First-principles data

We ran HISS on NbVIr10 (C2/m) (on the lattice of ZrNbIr10) and found that its calculated band gap is 0.0 eV.
We ran LAK on Ti4CrMoNi2 (P4/mmm) (remark: doubtful: the cells may be in different spin or electronic states, so their differences needn't come from the stated change) and found that its density of states within about 0.2 eV of the Fermi level is 0.859 states/eV per atom.
We ran PBEsol on TiMn<sub>4</sub>Mo<sub>5</sub> (#123) and found that its volume is 13 Å³/atom.
When La<sub>2</sub>Rh<sub>4</sub>PdBi<sub>3</sub> (#115) is calculated with MACE-MPA-0 (machine-learned potential), the bulk modulus is 89 GPa.
We ran PBEsol on HfZr<sub>4</sub>N<sub>5</sub> (#139) and found that its formation energy is -2.0 eV/atom.
We ran HISS on HfFeZn<sub>4</sub> (#216) (remark: doubtful: the gap is so narrow that the bands may be crossed or inverted) and found that its calculated band gap is 0.0 eV.
When La8Al2Sb2SeS3 (C2/m) is calculated with SG4 (remark: doubtful: it includes the strain energy of another functional's geometry), the formation energy is -1.3 eV/atom.
When MgTaPt<sub>6</sub> (#123) is calculated with BLYP, the density of states within about 0.2 eV of the Fermi level is 0.544 states/eV per atom.
We ran r2SCAN on Ba<sub>2</sub>HfSTe<sub>2</sub>Se (#71) (remark: doubtful) and found that its volume is 33 Å³/atom.
We ran BEEF-vdW on HgSc2Zr (P4/mmm, tetragonal) and found that its volume is 23 Å³/atom.
We ran MACE-MPA-0 (machine-learned potential) on LaIn<sub>2</sub>BiSe<sub>4</sub> (#10) and found that its volume is 31 Å³/atom.
When LiRhSe<sub>2</sub> (#164) (at a pressure of 4 GPa) is calculated with HSE06, the calculated smallest direct gap is 1.416 eV.
We ran HSE06 on Li<sub>2</sub>CdSiS<sub>3</sub>Te (#8) and found that its calculated smallest direct gap is 2.931 eV and its hole mass (harmonic mean over directions) is 0.977 m_e.
When 1T-SiTe<sub>2</sub> (-1.2% [1-100] uniaxial strain) is calculated with HISS, the calculated band gap is 0.0 eV.
When Mn<sub>2</sub>AlZn (#123) is calculated with HSE06, the calculated band gap is 0.0 eV.
We ran LDA on CeMnCuGe<sub>2</sub> (#119) (remark: doubtful: it includes the strain energy of another functional's geometry) and found that its formation energy is -0.4 eV/atom.